DFT results

When ScIrInAl$_4$ (P4/mmm) is calculated with r²SCAN, the net magnetization is 0.0 Bohr magnetons per atom.

When CsTl$_4$I$_5$ (Cmcm) is calculated with GGA-PBE, the mean atomic volume is 46 Å³ per atom.